First-principles data

According to r2SCAN meta-GGA, Ni₂Zr₃ in P4/mbm, #127 (remark: elastically unstable) has a crystallographic density Dx of 7.31 g/cc. According to r2SCAN meta-GGA, Ga₂CuRh₄Co in P4/mmm, #123 has a crystallographic density Dx of 10.7 g/cc. At the r2SCAN meta-GGA level, Sn₃Cu₄Sr₂Ge in P4̄m2, #115 shows a crystallographic density Dx of 6.71 g/cc. According to r2SCAN meta-GGA, CsCl-type CdO (remark: elastically unstable) has a crystallographic density Dx of 8.85 g/cc. As measured, CdO (Fm-3m) has a density of 8.15 g/cm³ (293 K, crystalline). According to r2SCAN meta-GGA, ZnAu₂Cu in I4/mmm, #139 has a crystallographic density Dx of 14.5 g/cc. According to r2SCAN meta-GGA, La3Y3Au4 in Amm2 (remark: elastically unstable) has a crystallographic density Dx of 8.88 g/cc. According to r2SCAN meta-GGA, IrY₃ in Cmcm, #63 has a crystallographic density Dx of 6.98 g/cc. At the r2SCAN meta-GGA level, BiSc6Se4 in Cmcm shows a crystallographic density Dx of 5.52 g/cc. At the r2SCAN meta-GGA level, CeNiIn4 in Cmcm shows a crystallographic density Dx of 8.05 g/cc. According to r2SCAN meta-GGA, Cu₂SrSiSe₄ in I222, #23 has a crystallographic density Dx of 4.92 g/cc. According to r2SCAN meta-GGA, Fe₁₁Si₅ in Pm3̄m, #221 has a crystallographic density Dx of 7.39 g/cc. According to r²SCAN+U+rVV10, Fe₂CuCl₈ in C2/m, #12 has a crystallographic density Dx of 2.81 g/cc.